r²SCAN+rVV10 predicts that an antipolar Pbca Hf₀.₅Zr₀.₅O₂ (010) slab in vacuum (6 cation layers) (indexed on a 10.0 × 5.2 × 5.1 Å cell, Hf and Zr in alternate planes, at -3% biaxial strain, bare) (remark: not checked against measurements) has a magnitude of the cation off-centring relative to the anions, parallel to the surface, at the centre of the film of 0.061 Å.
r²SCAN+rVV10 gives a freestanding 10-cation-layer (010) slab cleaved from bulk C2/m β-Ga₂O₃ (indexed on a 12.2 × 3.0 × 5.8 Å cell, with 2 × (3 O replaced by 2 N) on each face per 69 Å² cell) (remark: not checked against measurements; it may have no barrier to the lower form; only metastable) a magnitude of the cation off-centring relative to the anions, parallel to the surface, at the centre of the film of 0.056 Å and an absolute out-of-plane polar displacement of the cations with respect to the anions at mid-film of 0.015 Å.